crystal, symmetry, case, functional, remark, theoretical energy gap between occupied and unoccupied states [eV]
La4Zn3Bi8, Fmm2, "neutral Zn-on-Bi antisite (site 2 of 3), 30-atom cell", PBEsol, -, 0.000
Ag2HgSiS4, No. 121, "antimony on the mercury site (Sb_Hg), 1 in 4", TASK, "doubtful: the moment doesn't fit the electron count, so bands are partly filled on this k-mesh", 0.000